First-principles data

Calculations on InNbS3 (No. 11) with r²SCAN+D3(BJ) yield a ⟨d_NN⟩ (In site, 2-fold coordination) of 2.976 Å.